Within an optimally tuned hybrid (PBE-based, with a spin-orbit correction), alpha-tin monosulfide is found to have a theoretical band gap indirectness (E_dir − E_g) from the optimally tuned hybrid of 0.26 eV.
Within an optimally tuned hybrid (PBE-based, with a spin-orbit correction), Li5TaO5 in C2/m is found to have a theoretical band gap indirectness (E_dir − E_g) from the optimally tuned hybrid of 0.06 eV.
BOI in Pnma was studied in an optimally tuned hybrid (PBE-based, with a spin-orbit correction), where its theoretical band gap indirectness (E_dir − E_g) from the optimally tuned hybrid equals 0.15 eV.
Within an optimally tuned hybrid (PBE-based, with a spin-orbit correction), Nb9O21(PO4) in I-4 is found to have a theoretical band gap indirectness (E_dir − E_g) from the optimally tuned hybrid of 0.19 eV.
Within an optimally tuned hybrid (PBE-based), MgSi2O5 in Pbcn is found to have a theoretical band gap indirectness (E_dir − E_g) from the optimally tuned hybrid of 0.00 eV, a tuned SR EXX fraction of 38.0 % and a ⟨r²⟩ − ⟨r⟩² of the Wannier function used for tuning of 0.81 Å².
Within an optimally tuned hybrid (PBE-based, with a spin-orbit correction), ZnTeO4 in P21/c is found to have a theoretical band gap indirectness (E_dir − E_g) from the optimally tuned hybrid of 0.00 eV.
Within an optimally tuned hybrid (PBE-based, with a spin-orbit correction), HgAl2S4 in P-42c is found to have a theoretical band gap indirectness (E_dir − E_g) from the optimally tuned hybrid of 0.18 eV.
Within an optimally tuned hybrid (PBE-based, with a spin-orbit correction), La2AgPO2 in P63/mmc is found to have a theoretical band gap indirectness (E_dir − E_g) from the optimally tuned hybrid of 0.01 eV.
strontium hexaaluminate in P63/mmc was studied in an optimally tuned hybrid (PBE-based, with a spin-orbit correction), where its theoretical band gap indirectness (E_dir − E_g) from the optimally tuned hybrid equals 0.00 eV.
tetragonal BiOI in P4/nmm was studied in an optimally tuned hybrid (PBE-based, with a spin-orbit correction), where its theoretical band gap indirectness (E_dir − E_g) from the optimally tuned hybrid equals 0.08 eV.
Within an optimally tuned hybrid (PBE-based), chalcopyrite BeSiN2 in I-42d is found to have a theoretical band gap indirectness (E_dir − E_g) from the optimally tuned hybrid of 0.00 eV, a tuned SR EXX fraction of 29.7 % and a ⟨r²⟩ − ⟨r⟩² of the Wannier function used for tuning of 1.21 Å².
Within an optimally tuned hybrid (PBE-based, with a spin-orbit correction), gamma-copper(I) iodide in F-43m is found to have a theoretical band gap indirectness (E_dir − E_g) from the optimally tuned hybrid of 0.00 eV.
Within an optimally tuned hybrid (PBE-based, with a spin-orbit correction), 2H-zinc selenide is found to have a theoretical band gap indirectness (E_dir − E_g) from the optimally tuned hybrid of 0.00 eV.
Ag2CdGeSe2S2 in Fmm2 was studied in an optimally tuned hybrid (PBE-based, with a spin-orbit correction), where its theoretical band gap indirectness (E_dir − E_g) from the optimally tuned hybrid equals 0.00 eV.
Within an optimally tuned hybrid (PBE-based, with a spin-orbit correction), lithium orthotantalate in Pmn21 is found to have a theoretical band gap indirectness (E_dir − E_g) from the optimally tuned hybrid of 0.24 eV.
TlSbO3 in R3m was studied in an optimally tuned hybrid (PBE-based, with a spin-orbit correction), where its theoretical band gap indirectness (E_dir − E_g) from the optimally tuned hybrid equals 0.39 eV.
HgF2·H2O in P21/c was studied in an optimally tuned hybrid (PBE-based, with a spin-orbit correction), where its theoretical band gap indirectness (E_dir − E_g) from the optimally tuned hybrid equals 0.05 eV.
AgZn2InS4 in I-4 was studied in an optimally tuned hybrid (PBE-based, with a spin-orbit correction), where its theoretical band gap indirectness (E_dir − E_g) from the optimally tuned hybrid equals 0.00 eV.
Within an optimally tuned hybrid (PBE-based, with a spin-orbit correction), bismuthinite (bismuth sulfide) in Pnma is found to have a theoretical band gap indirectness (E_dir − E_g) from the optimally tuned hybrid of 0.04 eV.
BeSiAs2 in Pmc21 was studied in an optimally tuned hybrid (PBE-based, with a spin-orbit correction), where its theoretical band gap indirectness (E_dir − E_g) from the optimally tuned hybrid equals 0.32 eV.
Mg4CdS5 in I-4 was studied in an optimally tuned hybrid (PBE-based, with a spin-orbit correction), where its theoretical band gap indirectness (E_dir − E_g) from the optimally tuned hybrid equals 0.00 eV.
Ba5Sb2O2 in Amm2 was studied in an optimally tuned hybrid (PBE-based, with a spin-orbit correction), where its theoretical band gap indirectness (E_dir − E_g) from the optimally tuned hybrid equals 0.00 eV.
NaCa3AlAs2Se2 in P21/c was studied in an optimally tuned hybrid (PBE-based, with a spin-orbit correction), where its theoretical band gap indirectness (E_dir − E_g) from the optimally tuned hybrid equals 0.05 eV.
Ca3GeO in R-3m was studied in an optimally tuned hybrid (PBE-based, with a spin-orbit correction), where its theoretical band gap indirectness (E_dir − E_g) from the optimally tuned hybrid equals 0.00 eV.